Computed values

## oxygen vacancy in amorphous In–Zn–O (In:Zn = 5:1), 174-atom sample no. 4
HISS + transition-state theory with r²SCAN prefactors results
remark: a learned potential made the glass; not checked against measurements; corrected for the glass's own relaxation
log10 of the defect diffusion coefficient in cm²/s for charge state +2 at 100 °C: -23.1
log10 of the defect diffusion coefficient in cm²/s for charge state +2 at 200 °C: -18.3
log10 of the defect diffusion coefficient in cm²/s for charge state +2 at 300 °C: -15.1
log10 of the defect diffusion coefficient in cm²/s for charge state +2 at 400 °C: -12.9

## H interstitial defect in a low-density amorphous InGaZnO₄ network (5.24 g cm⁻³), 168-atom sample no. 5
HSE06 + transition-state theory with r²SCAN prefactors results
remark: a learned potential made the glass; the activation energy is too high, to judge by measurements
trap-limited defect diffusivity at 100 °C as log10(D in cm²/s), EF at the CBM, trapping in charge state -1: -15.7
trap-limited defect diffusivity at 200 °C as log10(D in cm²/s), EF at the CBM, trapping in charge state -1: -12.8
trap-limited defect diffusivity at 300 °C as log10(D in cm²/s), EF at the CBM, trapping in charge state -1: -11.0
trap-limited defect diffusivity at 400 °C as log10(D in cm²/s), EF at the CBM, trapping in charge state -1: -9.7

## V_O in amorphous In-Ga-Zn-O (In:Ga:Zn = 1:3:2 at. ratio), 168-atom sample no. 5
r²SCAN + transition-state theory results
remark: a learned potential made the glass; not checked against measurements
trap-limited defect diffusivity at 100 °C as log10(D in cm²/s), EF at the CBM, trapping in charge state 0: -22.1
trap-limited defect diffusivity at 200 °C as log10(D in cm²/s), EF at the CBM, trapping in charge state 0: -17.6
trap-limited defect diffusivity at 300 °C as log10(D in cm²/s), EF at the CBM, trapping in charge state 0: -14.7
trap-limited defect diffusivity at 400 °C as log10(D in cm²/s), EF at the CBM, trapping in charge state 0: -12.6

## an O vacancy in amorphous In-Ga oxide (In:Ga = 2:1), 180-atom sample no. 3
HISS + transition-state theory with r²SCAN prefactors results
remark: a learned potential made the glass; not checked against measurements
trap-limited defect diffusivity at 200 °C as log10(D in cm²/s), EF at the CBM, trapping in charge state 0: -17.4
trap-limited defect diffusivity at 300 °C as log10(D in cm²/s), EF at the CBM, trapping in charge state 0: -14.3
trap-limited defect diffusivity at 400 °C as log10(D in cm²/s), EF at the CBM, trapping in charge state 0: -12.1

## H interstitial in amorphous In-Ga-Zn-O (In:Ga:Zn = 3:1:1), mean over samples
HSE06 + transition-state theory with r²SCAN prefactors results
remark: a learned potential made the glass; the activation energy is too high, to judge by measurements
trap-limited defect diffusivity at 100 °C as log10(D in cm²/s), EF at the CBM, trapping in charge state -1: -18.5
trap-limited defect diffusivity at 200 °C as log10(D in cm²/s), EF at the CBM, trapping in charge state -1: -14.9
trap-limited defect diffusivity at 300 °C as log10(D in cm²/s), EF at the CBM, trapping in charge state -1: -12.5
trap-limited defect diffusivity at 400 °C as log10(D in cm²/s), EF at the CBM, trapping in charge state -1: -10.8

## interstitial H in amorphous In-Ga-Zn oxide (In:Ga:Zn = 2:3:1), 174-atom sample no. 5
HISS + transition-state theory with r²SCAN prefactors results
remark: a learned potential made the glass; the activation energy is too high, to judge by measurements; the highest saddle's energy is only estimated
log10 of the defect diffusion coefficient in cm²/s for charge state +1 at 100 °C: -23.7
log10 of the defect diffusion coefficient in cm²/s for charge state +1 at 200 °C: -18.9
log10 of the defect diffusion coefficient in cm²/s for charge state +1 at 300 °C: -15.8
log10 of the defect diffusion coefficient in cm²/s for charge state +1 at 400 °C: -13.6

## oxygen vacancy in amorphous In–Ga–O (In:Ga = 3:1), 180-atom sample no. 3
HISS + transition-state theory with r²SCAN prefactors results
remark: a learned potential made the glass; not checked against measurements
log10 of the defect diffusion coefficient in cm²/s for charge state +2 at 100 °C: -19.7
log10 of the defect diffusion coefficient in cm²/s for charge state +2 at 200 °C: -15.6
log10 of the defect diffusion coefficient in cm²/s for charge state +2 at 300 °C: -13.0
log10 of the defect diffusion coefficient in cm²/s for charge state +2 at 400 °C: -11.2

## an O vacancy in amorphous In-Ga-Zn oxide (In:Ga:Zn = 2:1:1), 171-atom sample no. 3
DD-PBE0 + transition-state theory with r²SCAN prefactors results
remark: a learned potential made the glass; not checked against measurements
log10 of the defect diffusion coefficient in cm²/s for charge state +2 at 100 °C: -17.9
log10 of the defect diffusion coefficient in cm²/s for charge state +2 at 200 °C: -14.1
log10 of the defect diffusion coefficient in cm²/s for charge state +2 at 300 °C: -11.7
log10 of the defect diffusion coefficient in cm²/s for charge state +2 at 400 °C: -10.0

## H interstitial in amorphous In-Ga-Zn-O (In:Ga:Zn = 1:4:1), 174-atom sample no. 7
DD-PBE0 + transition-state theory with r²SCAN prefactors results
remark: a learned potential made the glass; the activation energy is too high, to judge by measurements
trap-limited defect diffusivity at 100 °C as log10(D in cm²/s), EF at the CBM, trapping in charge state -1: -22.7
trap-limited defect diffusivity at 200 °C as log10(D in cm²/s), EF at the CBM, trapping in charge state -1: -18.2
trap-limited defect diffusivity at 300 °C as log10(D in cm²/s), EF at the CBM, trapping in charge state -1: -15.3
trap-limited defect diffusivity at 400 °C as log10(D in cm²/s), EF at the CBM, trapping in charge state -1: -13.3

## oxygen vacancy in amorphous In–Zn–O (In:Zn = 1:5), 150-atom sample no. 5
DD-PBE0 + transition-state theory with r²SCAN prefactors results
remark: a learned potential made the glass; not checked against measurements; the highest saddle's energy is only estimated
log10 of the defect diffusion coefficient in cm²/s for charge state +2 at 100 °C: -18.8
log10 of the defect diffusion coefficient in cm²/s for charge state +2 at 200 °C: -14.8
log10 of the defect diffusion coefficient in cm²/s for charge state +2 at 300 °C: -12.3
log10 of the defect diffusion coefficient in cm²/s for charge state +2 at 400 °C: -10.6

## V_O in amorphous In-Ga-Zn-O (In:Ga:Zn = 5:1:6 at. ratio), 162-atom sample no. 6
DD-PBE0 + transition-state theory with r²SCAN prefactors results
remark: a learned potential made the glass; not checked against measurements
trap-limited defect diffusivity at 100 °C as log10(D in cm²/s), EF at the CBM, trapping in charge state 0: -15.8
trap-limited defect diffusivity at 200 °C as log10(D in cm²/s), EF at the CBM, trapping in charge state 0: -12.5
trap-limited defect diffusivity at 300 °C as log10(D in cm²/s), EF at the CBM, trapping in charge state 0: -10.3
trap-limited defect diffusivity at 400 °C as log10(D in cm²/s), EF at the CBM, trapping in charge state 0: -8.8

## H interstitial in amorphous In-Ga-Zn-O (In:Ga:Zn = 1:2:1), 171-atom sample no. 8
DD-PBE0 + transition-state theory with r²SCAN prefactors results
remark: a learned potential made the glass; the activation energy is too high, to judge by measurements
trap-limited defect diffusivity at 100 °C as log10(D in cm²/s), EF at the CBM, trapping in charge state -1: -31.3
trap-limited defect diffusivity at 200 °C as log10(D in cm²/s), EF at the CBM, trapping in charge state -1: -24.9
trap-limited defect diffusivity at 300 °C as log10(D in cm²/s), EF at the CBM, trapping in charge state -1: -20.7
trap-limited defect diffusivity at 400 °C as log10(D in cm²/s), EF at the CBM, trapping in charge state -1: -17.7

## H interstitial in amorphous In-Ga-Zn-O (In:Ga:Zn = 4:2:3), 168-atom sample no. 5
HISS + transition-state theory with r²SCAN prefactors results
remark: a learned potential made the glass; the activation energy is too high, to judge by measurements; the highest saddle's energy is only estimated
log10 of the defect diffusion coefficient in cm²/s for charge state +1 at 100 °C: -20.8
log10 of the defect diffusion coefficient in cm²/s for charge state +1 at 200 °C: -16.5
log10 of the defect diffusion coefficient in cm²/s for charge state +1 at 300 °C: -13.6
log10 of the defect diffusion coefficient in cm²/s for charge state +1 at 400 °C: -11.6

## oxygen vacancy in amorphous Ga–Zn–O (Ga:Zn = 1:1), 162-atom sample no. 5
r²SCAN + transition-state theory results
remark: a learned potential made the glass; not checked against measurements; a lower path may be missing
log10 of the defect diffusion coefficient in cm²/s for charge state +2 at 100 °C: -22.5
log10 of the defect diffusion coefficient in cm²/s for charge state +2 at 200 °C: -18.1
log10 of the defect diffusion coefficient in cm²/s for charge state +2 at 300 °C: -15.2
log10 of the defect diffusion coefficient in cm²/s for charge state +2 at 400 °C: -13.2

## oxygen vacancy in amorphous In–Ga–O (In:Ga = 1:1), 180-atom sample no. 8
HISS + transition-state theory with r²SCAN prefactors results
remark: a learned potential made the glass; not checked against measurements
trap-limited defect diffusivity at 100 °C as log10(D in cm²/s), EF at the CBM, trapping in charge state 0: -26.2
trap-limited defect diffusivity at 200 °C as log10(D in cm²/s), EF at the CBM, trapping in charge state 0: -21.1
trap-limited defect diffusivity at 300 °C as log10(D in cm²/s), EF at the CBM, trapping in charge state 0: -17.8
trap-limited defect diffusivity at 400 °C as log10(D in cm²/s), EF at the CBM, trapping in charge state 0: -15.3

## V_O in amorphous In-Ga-Zn-O (In:Ga:Zn = 1:1:2 at. ratio), 162-atom sample no. 2
r²SCAN + transition-state theory results
remark: a learned potential made the glass; not checked against measurements
log10 of the defect diffusion coefficient in cm²/s for charge state +2 at 100 °C: -19.0
log10 of the defect diffusion coefficient in cm²/s for charge state +2 at 200 °C: -15.2
log10 of the defect diffusion coefficient in cm²/s for charge state +2 at 300 °C: -12.7
log10 of the defect diffusion coefficient in cm²/s for charge state +2 at 400 °C: -11.1

## an O vacancy in amorphous In-Ga oxide (In:Ga = 1:2), 180-atom sample no. 2
HSE06 (relaxed in HSE06) + transition-state theory with r²SCAN prefactors results
remark: a learned potential made the glass; not checked against measurements; corrected for the glass's own relaxation
log10 of the defect diffusion coefficient in cm²/s for charge state +2 at 100 °C: -22.7
log10 of the defect diffusion coefficient in cm²/s for charge state +2 at 200 °C: -18.1
log10 of the defect diffusion coefficient in cm²/s for charge state +2 at 300 °C: -15.2
log10 of the defect diffusion coefficient in cm²/s for charge state +2 at 400 °C: -13.1

## V_O in amorphous In-Ga-Zn-O (In:Ga:Zn = 4:1:1 at. ratio), 174-atom sample no. 6
r²SCAN + transition-state theory results
remark: a learned potential made the glass; not checked against measurements
log10 of the defect diffusion coefficient in cm²/s for charge state +2 at 100 °C: -12.8
log10 of the defect diffusion coefficient in cm²/s for charge state +2 at 200 °C: -10.5
log10 of the defect diffusion coefficient in cm²/s for charge state +2 at 300 °C: -9.1
log10 of the defect diffusion coefficient in cm²/s for charge state +2 at 400 °C: -8.1

## oxygen vacancy in amorphous Ga–Zn–O (Ga:Zn = 5:1), 174-atom sample no. 3
r²SCAN + transition-state theory results
remark: a learned potential made the glass; not checked against measurements; corrected for the glass's own relaxation
log10 of the defect diffusion coefficient in cm²/s for charge state +2 at 100 °C: -21.5
log10 of the defect diffusion coefficient in cm²/s for charge state +2 at 200 °C: -17.2
log10 of the defect diffusion coefficient in cm²/s for charge state +2 at 300 °C: -14.5
log10 of the defect diffusion coefficient in cm²/s for charge state +2 at 400 °C: -12.5

## an O vacancy in amorphous Ga-Zn oxide (Ga:Zn = 1:5), 150-atom sample no. 1
HISS + transition-state theory with r²SCAN prefactors results
remark: a learned potential made the glass; not checked against measurements
trap-limited defect diffusivity at 100 °C as log10(D in cm²/s), EF at the CBM, trapping in charge state 0: -27.4
trap-limited defect diffusivity at 200 °C as log10(D in cm²/s), EF at the CBM, trapping in charge state 0: -21.7
trap-limited defect diffusivity at 300 °C as log10(D in cm²/s), EF at the CBM, trapping in charge state 0: -17.9
trap-limited defect diffusivity at 400 °C as log10(D in cm²/s), EF at the CBM, trapping in charge state 0: -15.2

## an O vacancy in amorphous Ga-Zn oxide (Ga:Zn = 2:1), 168-atom sample no. 5
DD-PBE0 + transition-state theory with r²SCAN prefactors results
remark: a learned potential made the glass; not checked against measurements; a lower path may be missing
log10 of the defect diffusion coefficient in cm²/s for charge state +2 at 100 °C: -22.3
log10 of the defect diffusion coefficient in cm²/s for charge state +2 at 200 °C: -18.1
log10 of the defect diffusion coefficient in cm²/s for charge state +2 at 300 °C: -15.4
log10 of the defect diffusion coefficient in cm²/s for charge state +2 at 400 °C: -13.6

## oxygen vacancy in amorphous Ga–Zn–O (Ga:Zn = 1:2), 156-atom sample no. 3
HISS + transition-state theory with r²SCAN prefactors results
remark: a learned potential made the glass; not checked against measurements; corrected for the glass's own relaxation
trap-limited defect diffusivity at 100 °C as log10(D in cm²/s), EF at the CBM, trapping in charge state 0: -33.5
trap-limited defect diffusivity at 200 °C as log10(D in cm²/s), EF at the CBM, trapping in charge state 0: -26.6
trap-limited defect diffusivity at 300 °C as log10(D in cm²/s), EF at the CBM, trapping in charge state 0: -22.0
trap-limited defect diffusivity at 400 °C as log10(D in cm²/s), EF at the CBM, trapping in charge state 0: -18.9

## V_O in amorphous In-Ga-Zn-O (In:Ga:Zn = 2:1:2 at. ratio), 161-atom sample no. 5
r²SCAN + transition-state theory results
remark: a learned potential made the glass; not checked against measurements; corrected for the glass's own relaxation
log10 of the defect diffusion coefficient in cm²/s for charge state +2 at 100 °C: -23.2
log10 of the defect diffusion coefficient in cm²/s for charge state +2 at 200 °C: -18.9
log10 of the defect diffusion coefficient in cm²/s for charge state +2 at 300 °C: -16.2
log10 of the defect diffusion coefficient in cm²/s for charge state +2 at 400 °C: -14.2

## H interstitial in amorphous In-Ga-Zn-O (In:Ga:Zn = 1:1:4), 156-atom sample no. 3
HISS + transition-state theory with r²SCAN prefactors results
remark: a learned potential made the glass; the activation energy is too high, to judge by measurements
log10 of the defect diffusion coefficient in cm²/s for charge state +1 at 100 °C: -18.0
log10 of the defect diffusion coefficient in cm²/s for charge state +1 at 200 °C: -14.5
log10 of the defect diffusion coefficient in cm²/s for charge state +1 at 300 °C: -12.3
log10 of the defect diffusion coefficient in cm²/s for charge state +1 at 400 °C: -10.7